ordered Na0.5Li0.5SbS2 [C2, No. 5] | DFT (r2SCAN) | m_e*: 0.44 m_0
C2H5AgN2O5 [P21] | r²SCAN+rVV10 | m_e*: 2.30 m_0